First-principles data

1. NbFeIrAl [F-43m], neutral Ir vacancy, 32-atom cell, from the pure elements: DFT (LDA) E_f 1.38 eV
2. Ga4Al2AsSb5 (100) surface [C2], slab thickness = 6.4 Å: DFT (r2SCAN) E_surf 0.65 J/m²